DFT results

crystal & space group & case & method & average volume per atom [A^3/atom] \\
\hline
Ti2WAl9 & P4/mmm & uniaxial [001] strain of -1.6% & EAM (force field) & 16.8 \\
K2MgTiO4 & Pmm2 & - & DFT-PBEsol & 12.6 \\
CrNiSb & P-62m & +0.5% biaxial strain in the (0001) plane & PET-OMat-S (machine-learned potential) & 16.4 \\
CdMg4S4Te & R3m & - & DFT-PBE & 25.7 \\